First-principles data

* nitrogen at a Σ5 (001) twist boundary in body-centered cubic molybdenum, 1.01 at/nm² of solute: RPBE (remark: the same calculation in r2SCAN missed its lab check) minimum segregation energy over all sites, relative to the most stable bulk Mo site (negative if bound) -2.43 eV